DFT results

Q: What does TPSS give for GeO₈Si₂Sn [Imm2] (remark: doubtful: it includes the strain energy of another functional's geometry)?
A: The energy of mixing from SnSiO4 and GeSiO4 in the I41md structure is 25.50 meV/atom.